Formula, System, Theory, Remark, Result
amorphous indium gallium zinc oxide with an atomic ratio of In:Ga:Zn = 1:3:2, "O atom (bonded to 2 Ga and 2 Zn; 2.67 Å from the defect) at interstitial H (charge -1; as H on metal; nearest metals In at 1.9 Å, Ga at 1.9 Å, Zn at 2.0 Å, Ga at 3.1 Å and Ga at 3.3 Å)", LAK on r2SCAN geometries, such values missed their lab check; a learned potential made the glass; usually not the lowest form at this charge, C_Q(¹⁷O) -2.43 MHz
amorphous ternary oxide containing gallium and zinc in a mole ratio of 1 to 5, "O atom (bonded to 1 Ga and 3 Zn at 1.84 to 2.22 Å), non-defective cell, melt-quench realization 6", LAK on r2SCAN geometries, such values missed their lab check; a learned potential made the glass, C_Q(¹⁷O) 1.31 MHz
amorphous ternary oxide containing indium and gallium in a mole ratio of 3 to 1, "O atom (bonded to 3 In and 1 Ga at 1.85 to 2.60 Å), non-defective cell, melt-quench realization 5", r2SCAN with semicore states, such values missed their lab check; a learned potential made the glass, C_Q(¹⁷O) 3.84 MHz
amorphous ternary oxide containing gallium and zinc in a mole ratio of 5 to 1, "O atom (neighbours Ga at 1.86 Å (which has 4 O), Ga at 1.86 Å (4 O), Ga at 1.97 Å (4 O); 2.4 Å from the defect) at an O vacancy (charge 0; the missing O was bonded to 3 Ga; nearest metals Ga at 1.4 Å, Ga at 1.6 Å, Ga at 2.0 Å, Ga at 2.8 Å and Zn at 3.1 Å)", r²SCAN, such values missed their lab check; a learned potential made the glass, C_Q(¹⁷O) 5.81 MHz; electric field gradient asymmetry parameter 0.86
amorphous Ga-Zn oxide (Ga:Zn = 1:2), "O atom (bonded to 1 Ga and 2 Zn; 3.19 Å from the defect) at interstitial H (charge +1; as a hydroxyl; nearest metals Ga at 2.2 Å, Ga at 2.4 Å, Zn at 2.5 Å, Zn at 2.7 Å and Zn at 2.9 Å)", LAK on r2SCAN geometries, such values missed their lab check; a learned potential made the glass, C_Q(¹⁷O) 3.79 MHz
amorphous Ga-Zn oxide (Ga:Zn = 1:1), "O atom (bonded to 2 Ga and 1 Zn; 2.91 Å from the defect) at an O vacancy (charge 0; the missing O was bonded to 1 Ga and 2 Zn; nearest metals Ga at 1.5 Å, Zn at 1.8 Å, Zn at 2.1 Å, Ga at 2.8 Å and Ga at 3.3 Å)", r²SCAN, "such values missed their lab check; a learned potential made the glass; the sign means little, as η is near 1", C_Q(¹⁷O) 4.32 MHz; electric field gradient asymmetry parameter 0.90
amorphous ternary oxide containing indium and zinc in a mole ratio of 2 to 1, "O atom (bonded to 1 In and 2 Zn; 3.79 Å from the defect) at interstitial H (charge -1; as a hydroxyl; nearest metals Zn at 2.5 Å, Zn at 2.6 Å, In at 2.7 Å, In at 2.8 Å and In at 2.9 Å)", LAK on r2SCAN geometries, "such values missed their lab check; a learned potential made the glass; metals trap two of the electrons, and in HSE06 such forms are almost never as stable as charge +1; includes a lasting rearrangement of the glass", C_Q(¹⁷O) -2.22 MHz
amorphous indium gallium zinc oxide with an atomic ratio of In:Ga:Zn = 3:2:1, "O atom (bonded to 1 In and 2 Ga at 1.85 to 2.31 Å), non-defective cell, melt-quench realization 5", LAK on r2SCAN geometries, "such values missed their lab check; a learned potential made the glass; the sign means little, as η is near 1", C_Q(¹⁷O) -3.64 MHz
amorphous indium gallium zinc oxide with an atomic ratio of In:Ga:Zn = 2:1:1, "O atom (bonded to 3 In and 1 Ga; 3.83 Å from the defect) at an O vacancy with one H 2.9 Å away (charge -1; as H on metal; the missing O was bonded to 2 In, 1 Ga and 1 Zn; the metals nearest to the vacant site are Ga at 1.6 Å, In at 1.9 Å, Zn at 2.3 Å, In at 2.3 Å and Zn at 3.0 Å)", r²SCAN, "such values missed their lab check; a learned potential made the glass; it may ionize in a larger cell; metals trap two of the electrons, and in HSE06 such forms are almost never as stable as charge +1", C_Q(¹⁷O) 2.93 MHz; electric field gradient asymmetry parameter 0.70
amorphous In-Zn oxide (In:Zn = 1:2), "O atom (bonded to 1 In and 3 Zn at 1.98 to 2.08 Å), defect-free, quenched sample 6", r2SCAN with semicore states, such values missed their lab check; a learned potential made the glass, C_Q(¹⁷O) -3.27 MHz
amorphous ternary oxide containing gallium and zinc in a mole ratio of 2 to 1, "O atom (bonded to 2 Ga and 1 Zn at 1.82 to 1.89 Å), non-defective cell, melt-quench realization 5", LAK on r2SCAN geometries, such values missed their lab check; a learned potential made the glass, C_Q(¹⁷O) 4.90 MHz
amorphous ternary oxide containing indium and zinc in a mole ratio of 5 to 1, "O atom (bonded to 3 In and 1 Zn at 1.89 to 2.23 Å), non-defective cell, melt-quench realization 5", r2SCAN with semicore states, such values missed their lab check; a learned potential made the glass, C_Q(¹⁷O) -1.86 MHz
amorphous ternary oxide containing indium and zinc in a mole ratio of 1 to 5, "O atom (bonded to 4 Zn at 1.90 to 2.10 Å), non-defective cell, melt-quench realization 6", r2SCAN with semicore states, such values missed their lab check; a learned potential made the glass, C_Q(¹⁷O) -1.87 MHz
amorphous indium gallium zinc oxide with an atomic ratio of In:Ga:Zn = 4:1:1, "O atom (bonded to 2 In and 2 Zn; 3.84 Å from the defect) at an O vacancy with one H 2.5 Å away (charge -1; as H on metal; the missing O was bonded to 4 In; the metals nearest to the vacant site are In at 1.9 Å, In at 2.0 Å, In at 2.0 Å, In at 2.4 Å and In at 3.7 Å)", HSE06 on r2SCAN geometries, "such values missed their lab check; a learned potential made the glass; the structure isn't a minimum in HSE06; it may ionize in a larger cell; metals trap two of the electrons, and in HSE06 such forms are almost never as stable as charge +1; includes a lasting rearrangement of the glass", C_Q(¹⁷O) 2.22 MHz
amorphous ternary oxide containing indium and zinc in a mole ratio of 1 to 1, "O atom (bonded to 2 In and 2 Zn; 2.84 Å from the defect) at an O vacancy with one H 2.2 Å away (charge -1; as H on metal; the missing O was bonded to 2 In and 1 Zn; the metals nearest to the vacant site are Zn at 1.7 Å, In at 1.7 Å, In at 1.9 Å, Zn at 3.1 Å and Zn at 3.5 Å)", LAK on r2SCAN geometries, "such values missed their lab check; a learned potential made the glass; it may ionize in a larger cell; metals trap two of the electrons, and in HSE06 such forms are almost never as stable as charge +1", C_Q(¹⁷O) 1.41 MHz
amorphous indium gallium zinc oxide with an atomic ratio of In:Ga:Zn = 1:4:1, "O atom (bonded to 3 Ga and 1 Zn; 3.47 Å from the defect) at an O vacancy (charge 0; the missing O was bonded to 1 In, 1 Ga and 2 Zn; nearest metals Zn at 1.7 Å, In at 1.7 Å, Zn at 1.8 Å, Ga at 2.4 Å and Ga at 3.6 Å)", LAK on r2SCAN geometries, such values missed their lab check; a learned potential made the glass, C_Q(¹⁷O) -2.90 MHz
amorphous In2O3, "O atom (bonded to 4 In; 3.18 Å from the defect) at interstitial H (charge -1; as a hydroxyl; nearest metals In at 2.3 Å, In at 2.7 Å, In at 2.7 Å, In at 2.8 Å and In at 3.1 Å)", LAK on r2SCAN geometries, "such values missed their lab check; a learned potential made the glass; it may ionize in a larger cell; metals trap two of the electrons, and in HSE06 such forms are almost never as stable as charge +1; includes a lasting rearrangement of the glass", C_Q(¹⁷O) 4.43 MHz
amorphous In-Ga-Zn oxide (In:Ga:Zn = 2:3:1), "O atom (bonded to 1 In, 2 Ga and 1 Zn; to 1 In, 1 Ga and 1 Zn without the defect; 3.75 Å from the defect) at interstitial H (charge -1; as a hydroxyl; nearest metals Ga at 2.6 Å, Ga at 2.6 Å, Ga at 2.8 Å, Ga at 3.4 Å and Zn at 3.4 Å)", LAK on r2SCAN geometries, "such values missed their lab check; a learned potential made the glass; it may ionize in a larger cell; metals trap two of the electrons, and in HSE06 such forms are almost never as stable as charge +1; the sign means little, as η is near 1", C_Q(¹⁷O) -2.84 MHz
amorphous ternary oxide containing indium and gallium in a mole ratio of 1 to 5, "O atom (bonded to 3 Ga; 3.03 Å from the defect) at an O vacancy holding one H (charge +1; as H on metal; the missing O was bonded to 1 In and 2 Ga; nearest metals Ga at 1.9 Å, Ga at 2.1 Å, In at 2.2 Å, Ga at 3.6 Å and Ga at 3.6 Å)", r²SCAN, "such values missed their lab check; a learned potential made the glass; the sign means little, as η is near 1", C_Q(¹⁷O) -4.52 MHz; electric field gradient asymmetry parameter 0.92
amorphous ternary oxide containing indium and gallium in a mole ratio of 1 to 1, "O atom (bonded to 2 In and 1 Ga; 3.88 Å from the defect) at an O vacancy (charge 0; the missing O was bonded to 3 Ga; nearest metals Ga at 1.4 Å, Ga at 1.9 Å, Ga at 2.3 Å, In at 3.4 Å and Ga at 3.7 Å)", r²SCAN, such values missed their lab check; a learned potential made the glass, C_Q(¹⁷O) 6.12 MHz; electric field gradient asymmetry parameter 0.45
amorphous indium gallium zinc oxide with an atomic ratio of In:Ga:Zn = 2:1:2, "O atom (bonded to 3 In and 1 Zn; 2.72 Å from the defect) at an O vacancy holding one H (charge +1; as H on metal; the missing O was bonded to 3 In and 1 Zn; nearest metals In at 1.8 Å, Zn at 2.0 Å, In at 2.2 Å, Ga at 3.5 Å and Zn at 3.7 Å)", LAK on r2SCAN geometries, such values missed their lab check; a learned potential made the glass; includes a lasting rearrangement of the glass, C_Q(¹⁷O) -2.31 MHz
amorphous indium gallium zinc oxide with an atomic ratio of In:Ga:Zn = 1:1:2, "O atom (bonded to 1 In, 1 Ga and 1 Zn; 3.41 Å from the defect) at interstitial H (charge -1; as H on metal; nearest metals Zn at 1.6 Å, Ga at 1.7 Å, Ga at 3.5 Å, In at 3.5 Å and In at 3.6 Å)", r²SCAN, such values missed their lab check; a learned potential made the glass; usually not the lowest form at this charge, C_Q(¹⁷O) 4.84 MHz; electric field gradient asymmetry parameter 0.80
amorphous ternary oxide containing indium and gallium in a mole ratio of 2 to 1, "O atom (bonded to 3 In and 1 Ga at 2.03 to 2.28 Å), non-defective cell, melt-quench realization 3", r2SCAN with semicore states, such values missed their lab check; a learned potential made the glass, C_Q(¹⁷O) -1.89 MHz
underdense amorphous InGaZnO₄ of density 5.53 g/cm³, "O atom (bonded to 2 In and 1 Ga; 3.94 Å from the defect) at an O vacancy (charge 0; the missing O was bonded to 2 In and 2 Ga; nearest metals Ga at 1.8 Å, In at 1.9 Å, Ga at 2.4 Å, In at 2.6 Å and Ga at 3.4 Å)", r²SCAN, such values missed their lab check; a learned potential made the glass, C_Q(¹⁷O) 5.17 MHz; electric field gradient asymmetry parameter 0.35